Calculated properties

r2SCAN meta-GGA gives Hf5In2B8 [R-3m] a density of 10.74 g/cm³, an energy above competing phases of 28 meV/atom, a cohesive energy of 6.62 eV/atom and a states at Fermi level of 0.25 per eV per atom.
r²SCAN+rVV10 predicts that In2TeS4 [I4/m] has a formation energy of -0.5 eV per atom.
r2SCAN meta-GGA predicts that MgBeS2(320) surface [Pna21] has a surface energy of 0.6 J/m².
r²SCAN+rVV10 predicts that GeSi2O6 [C2] has a formation energy of -2.6 eV per atom.
r2SCAN meta-GGA gives NbIr3PdAl [C2/m] a formation energy of -0.7 eV per atom.
r²SCAN, of the electrons alone, at long wavelengths gives Pb2BeSi2O7 [P42/mnm] a birefringence of 0.073 and a refractive index of 1.970.
r²SCAN with independent particles and HSE06's gap, where absorption reaches 1 per μm gives antifluorite Li2O (gap: HSE06, wavelength: 589, thickness: 500) (remark: by direct transitions alone, 0.51 eV above the indirect gap) a photon energy at which absorption reaches 1 per μm of 7.16 eV.
r2SCAN meta-GGA gives Co3Ni2Ga4Ge2 [Immm] a largest atomic moment of 1.10 μB, a magnetisation of 0.21 T, a size of the spin polarisation at Fermi level of 30 % and a lead of parallel spins over the best other order of 9 meV per magnetic atom.
r2SCAN meta-GGA gives a dilute Cu solute in WMo3BC3 [P-6m2] a heat of solution of Cu of 2.52 eV, a heat of solution of Cu at saturation of 2.52 eV, a change of volume by one atom of Cu of -1.4 Å³ and an excess of the heat at saturation over that from the element of 0.00 eV.
r2SCAN meta-GGA gives AgCu2TaSe4 [P-42m] a shear modulus of 18 GPa and a Young's modulus of 45 GPa.
r²SCAN+D4 predicts that 1T-VS2 has a formation energy of -1.0 eV per atom.
r2SCAN meta-GGA gives Li3Ta8Ir8Al3Sn5(10-11) surface [R3m] (remark: may be polar) a surface energy of 2.0 J/m².
LAK gives SrZn2P2 [P-3m1] a density of 4.40 g/cm³ and an energy above competing phases of -104 meV/atom.
r²SCAN+rVV10 gives InGaSe3 [P31c] a volume of 26 Å³ per atom.
r2SCAN meta-GGA gives IrOs2O6 [Pnnm] a density of 11.60 g/cm³, an energy above competing phases of 6 meV/atom, a cohesive energy of 5.52 eV/atom and a states at Fermi level of 0.37 per eV per atom.
r²SCAN+U gives Mg7Fe2O9 [Fm-3m] (remark: the magnetic order is undecided) a magnetic moment of 0.4 μB per atom.
r2SCAN meta-GGA gives CuSc16Ti14N28 [P2/m] a volume of 11 Å³ per atom.
Experiment gives C (graphite, P63/mmc) a surface energy of 0.11 J/m² ((0001) face, basal plane, approximate). r²SCAN+D4 predicts that the (0001) face of 3R graphite (C) has a surface energy of 0.2 J/m².
r²SCAN+U gives TiV19O20 [I4] a shear modulus of 89 GPa and a Young's modulus of 231 GPa.
r2SCAN meta-GGA gives Mg2PN3 [P42/mnm] a magnetic moment of 0.0 μB per atom.
r2SCAN meta-GGA gives interstitial B in Y4Rh3Pt9 [Pm-3n] a binding energy of one added B atom of 2.14 eV, a volume that one added B atom takes up of 7.3 Å³ and a change of the cell's net moment with one B atom added of 0.00 μB.
HSE06 hybrid DFT gives CoCrO3 [R3c] a calculated least direct gap of 2.93 eV.
r2SCAN meta-GGA predicts that NbMnCo3Si [R3m] has a formation energy of -0.3 eV per atom.
r²SCAN+rVV10 gives NiHfF7 [P2/c] a density of 5.94 g/cm³, an energy above competing phases of 71 meV/atom and a cohesive energy of 5.08 eV/atom.